formula & case & theory & remark & quadrupole coupling C_Q of ⁷¹Ga [MHz] & field-gradient asymmetry η \\
\hline
amorphous InGaZnO4 (cooled at 3 K/ps) & Ga atom (bonded to 5 O; 3.54 Å from the defect) at an O vacancy holding one H (charge -1; as H on metal; the missing O was bonded to 1 Ga and 3 Zn; nearest metals Zn at 2.0 Å, Ga at 2.0 Å, In at 2.1 Å, Zn at 2.8 Å and Ga at 2.9 Å) & r2SCAN & such values missed their lab check; a learned potential made the glass; metals trap two of the electrons, and in HSE06 such forms are almost never as stable as charge +1 & -10.9 & 0.23 \\